Computed values

Calculations on cubic CaPb<sub>3</sub>Br<sub>8</sub> in P-43m, No. 215 with r2SCAN meta-GGA yield an electronic dielectric constant of 4.65.
With r2SCAN meta-GGA, we obtain for triclinic Ba<sub>2</sub>SrOI<sub>4</sub> in P-1, No. 2 a magnetic moment of 0.00 μ_B/atom.
With DFT (PBE), we obtain for cubic Cu<sub>2</sub>PdGa in F-43m, No. 216 a density of 9.30 g/cc, an energy relative to competing phases of 69 meV per atom, a cohesive energy of 3.60 eV/atom and a Fermi-level density of states of 0.34 per eV per atom.
Calculations on K2ZnTe2 in Ibam with r2SCAN+rVV10 yield an atomic volume of 34.7 Å3/atom.